Calculated properties

hexagonal NbN (niobium nitride) (P-6m2, no. 187), O bound to the N vacancy, oxygen with 6 Nb and 2 N in its coordination shell / r2SCAN+rVV10 on rescaled r2SCAN geometries (remark: not checked against measurements) / E_b of interstitial O to the vacancy (no ZPE, E_b > 0 for attraction): 6.28 eV / energy released when the vacancy captures an interstitial O atom (positive if exothermic, with r²SCAN zero-point correction): 6.32 eV